Computed values

PBEsol run on FeMn in P4/mmm, #123 (remark: doubtful) finished: electronic density of states near the Fermi level (within about 0.2 eV) = 1.482 states/eV per atom, mean magnitude of the group velocity on the Fermi surface = 3.241 10⁵ m/s
MACE-MPA-0 (machine-learned potential) run on RuO2 in P42/mnm, (100) surface, 11.2 Å film finished: specific surface energy = 1.3 J/m^2